Within PET-OMAD-S (machine-learned potential), monoclinic Ga3InSb3As [Cm] is found to have a lowest optical phonon at the zone centre (negative if imaginary) of 38.76 cm⁻¹.

monoclinic NbHfCa2N4 [P2/m] was studied in MACE-MPA-0 (machine-learned potential), where its lowest optical phonon at the zone centre (negative if imaginary) equals -68.41 cm⁻¹.

Within SevenNet-0 (machine-learned potential), CaRh2TlGe [I4mm] (at 5 GPa) is found to have a lowest optical phonon at the zone centre (negative if imaginary) of 63.19 cm⁻¹.

trigonal HgHfTe2 [P3m1] was studied in PET-OMat-S (machine-learned potential), where its lowest optical phonon at the zone centre (negative if imaginary) equals 10.07 cm⁻¹.